DFT results

| Crystal | Space group | System | Functional | Volume [Å³ per atom] |
|---|---|---|---|---|
| Sb$_5$Te$_4$ | C2/m | spin-restricted | r²SCAN | 33.1 |